First-principles data

formula  case  theory  remark  lower bound on log10 of the ratio of the uptake rate on bare Si to that on SiO2 at 400 °C  lower bound on log10 of the ratio of the uptake rate on bare Si to that on SiO2 at 500 °C  lower bound on log10 of the ratio of the uptake rate on bare Si to that on SiO2 at 600 °C  upper limit of the log10 uptake rate ratio, bare Si vs. SiO2, at 400 °C  upper limit of the log10 uptake rate ratio, bare Si vs. SiO2, at 500 °C  upper limit of the log10 uptake rate ratio, bare Si vs. SiO2, at 600 °C
bare Si(100), with buckled dimers (p(2×2)) versus amorphous SiO2 with 4.1 OH per nm²  initial uptake of B2H6 with no inhibitor, precursor at 10 Pa  transition-state theory on rev-vdW-DF2//r2SCAN+rVV10 (no better than guessing on published processes)  this method missed its lab check on sticking probabilities; first steps on ideal surfaces, not a film's selectivity; one patch of a glass that a learned potential made; the limits are for a further step that takes 1 s or no time; the slab has a lower form; this approach missed its lab check on selectivity; uptake on bare Si may be too low  3.3  1.2  -0.3  6.6  5.7  5.0